Simulation summary

## CH2F2 on α-cristobalite SiO2(101) with 2.4 trimethylsiloxy and 2.4 OH groups per nm², molecular adsorption, coverage 0.61 nm⁻²
rev-vdW-DF2//r2SCAN+rVV10 results
remark: not checked against measurements; one of several forms of this termination
adsorption energy (negative if bound): -0.39 eV